Computed values

formula & symmetry & system & method & remark & surface energy per unit area [J/m^2] & measured \\
\hline
SbAlTe3 & P21/m & (010) surface, 8.1 Å film & SCAN & doubtful: it includes the strain energy of another functional's geometry & 0.11 & - \\
LiCaGaN$_2$ & P2$_1$/c, #14 & (010) surface plane, 13.8 Å film & PET-OMat-S (machine-learned potential) & - & 1.23 & - \\
ordered Ga$_{0.8}$Al$_{0.2}$P$_{0.8}$Sb$_{0.2}$ & Cm, #8 & (010) surface plane, 3.9 Å film & r2SCAN+rVV10+SOC & doubtful: it includes the strain energy of another functional's geometry & 0.74 & - \\
BaV$_2$O$_6$ & C2/m, #12 & (010) surface plane, 3.7 Å film & PET-OMAD-S (machine-learned potential) & - & 0.28 & - \\
Ru3Ga2Al & Cmmm & (010) surface, 12.7 Å film & r2SCAN+SOC & - & 1.91 & - \\
CoNi$_2$Cu & R-3m, #166 & (11-20) surface plane, 6.2 Å film & DFT (r2SCAN) & - & 2.33 & - \\
Ba$_2$Au$_6$AgZn & C2/m, #12 & (010) surface plane, 6.9 Å film & DFT (LDA) & - & 0.96 & - \\
W & Pm-3n, #223 & (110) surface plane, 4.4 Å film & MACE-MPA-0 (machine-learned potential) & - & 3.46 & W (bcc, Im-3m): mean surface energy 2.8 J/m² \\
AgCu$_3$ & P4/mmm, #123 & (110) surface plane, 5.7 Å film & EAM (force field) & - & 1.17 & - \\
SrSc$_4$Zn$_5$ & P4/mmm, #123 & (110) surface plane, 4.8 Å film & DFT-PBEsol & - & 1.21 & - \\
KHBr2 & P63/mmc & (11-20) surface, 12.8 Å film & optPBE-vdW & doubtful: it includes the strain energy of another functional's geometry & 0.18 & - \\
BaCuSbSe$_3$ & P2$_1$/m, #11 & (010) surface plane, 4.1 Å film & hybrid DFT (HSE06) & - & 0.27 & - \\
Ru2NiCu & P4/mmm & (110) surface, 9.0 Å film & SevenNet-l3i5 (machine-learned potential) & - & 2.23 & - \\
InAl4Sb5 & I-4 & (100) surface, 14.8 Å film & PET-OMat-S (machine-learned potential) & - & 0.76 & - \\
TaW$_2$Mo & Immm, #71 & (010) surface plane, 6.7 Å film & DFT (LDA) & doubtful: it includes the strain energy of another functional's geometry & 3.75 & - \\
Pt$_3$Au & P4/mmm, #123 & (110) surface plane, 7.9 Å film & DFT (r2SCAN) & - & 1.77 & - \\
SrPtTeO$_6$ & P312, #149 & (11-20) surface plane, 7.9 Å film & DFT (LDA) & doubtful: it includes the strain energy of another functional's geometry & 1.74 & - \\
Y$_2$PTe & R-3m, #166 & (11-20) surface plane, 6.1 Å film & r2SCAN+SOC & doubtful: it includes the strain energy of another functional's geometry & 1.20 & - \\
HfPt3Pd4 & Immm & (010) surface, 6.0 Å film & rev-vdW-DF2 & doubtful: it includes the strain energy of another functional's geometry & 2.24 & - \\
MgSc5Ni4 & P4/mmm & (101) surface, 12.4 Å film & MACE-MPA-0 (machine-learned potential) & - & 1.47 & - \\
tetragonal Ag$_2$CdI$_4$ & I-42m, #121 & (101) surface plane, 22.7 Å film & HISS & doubtful: it includes the strain energy of another functional's geometry & 0.08 & - \\
PtAg$_2$Cu$_3$ & R3m, #160 & (11-20) surface plane, 5.4 Å film & DFT-PBEsol & - & 1.60 & - \\
In$_2$Se & P6$_3$/mmc, #194 & (0001) surface plane, 22.5 Å film & PET-OMat-S (machine-learned potential) & - & 0.17 & - \\
Co$_3$Al$_4$ & R3m, #160 & (11-20) surface plane, 6.8 Å film & MEAM (force field) & - & 1.55 & - \\